Calculated properties

Calculations on LiC2O2 (C2/m) with r²SCAN yield a formation enthalpy of -1.18 eV atom⁻¹. Calculations on C6H16O14 (P-1) (ε_biax = -1.5% in the (001) plane, all other strains zero) with HISS yield a theoretical band-gap energy of 7.80 eV. Calculations on YCr2AlO6 (R3) with MACE-MPA-0+D3(BJ) (machine-learned potential) yield a lowest optical phonon frequency at Γ (imaginary shown as negative) of 160.3 cm^-1. With r2SCAN+D3(BJ), we obtain for RbCdCl2Br (P4/mmm) (uniaxially strained by +2% along [001]) a theoretical band-gap energy of 2.14 eV. Calculations on SrGeBr6 (Fm-3m) with r²SCAN yield an isotropic shear modulus μ (Hill approximation) of 6.32 GPa, a Young's modulus E in the Hill approximation of 17.18 GPa, a single-crystal elastic constant C11 of 50.89 GPa, a single-crystal elastic constant C12 of 4.99 GPa and a single-crystal elastic constant C44 of 1.58 GPa. Calculations on PdSiS2Te (C2/m) with OFR2 yield a hole conductivity effective mass (directional harmonic mean) of 7.107 m_e. Calculations on Ge3SeTe2 (Pmmn) (-1% biaxial strain in the (100) plane) with HSE06 yield a V/N of 25.4 Å³/atom. Calculations on Tl2Se (P-3m1) with HSE06 yield an average DOS within approximately ±0.2 eV of the Fermi level of 0.026 states/eV per atom.